Simulation summary

cassiterite (SnO2), +3.6% shear strain between [001] and [110] / DFT-r2SCAN / lowest optical phonon at the zone centre (negative if imaginary): 118.7 cm⁻¹
Cd3ZnTe3S (Pmm2), +2% uniaxial strain along [001] / Stillinger-Weber (force field) / volume: 30.1 Å³ per atom
Sc2TiC2 (C2/c, no. 15), on the lattice of Sc2VC2 / optB88-vdW / density of states within about 0.2 eV of the Fermi level: 0.570 states/eV per atom
W3Mo (Pmm2) / SevenNet-0 (machine-learned potential) / volume: 16.4 Å³ per atom
In2TaNbO8 (P2), +1.5% biaxial strain in the (010) plane / vdW-DF2 / theoretical smallest direct gap: 3.370 eV
ScSbSe3 (P21/m) / WC / formation energy: -0.96 eV per atom
YGa4AlN6 (P3m1) / DFT-r2SCAN / static dielectric constant: 11.1
Ba2SSe (R-3m, no. 166) / DFT-PBEsol / lowest optical phonon at the zone centre (negative if imaginary): 73.54 cm⁻¹ / mean lattice thermal conductivity at 300 K: 4.378 W/(m K) / lattice thermal conductivity across the c axis at 300 K: 4.282 W/(m K) / lattice thermal conductivity along the c axis at 300 K: 4.571 W/(m K) / mean lattice thermal conductivity at 300 K with a single isotope of each element: 4.423 W/(m K)
ZnAl2SnAs4 (I-42m, no. 121) / DFT-r2SCAN (remark: without LO-TO splitting) / highest zone-center phonon frequency: 361 cm⁻¹
Ga4PSb3 (Cm, no. 8), -0.8% biaxial strain in the (001) plane / DFT (LDA) / density of states within about 0.2 eV of the Fermi level: 0.036 states/eV per atom
Sc2CrMn2Fe (C2/m) / DFT-PBEsol (remark: doubtful) / lowest optical phonon at the zone centre (negative if imaginary): 134.8 cm⁻¹
Na3AgLi2Sb2 (P3m1, no. 156) / r²SCAN+D3(BJ) (remark: doubtful: the cell and its end members may not have kept one structure) / energy of mixing from Na2LiSb and Ag2LiSb in the P63/mmc structure: 5.419 meV/atom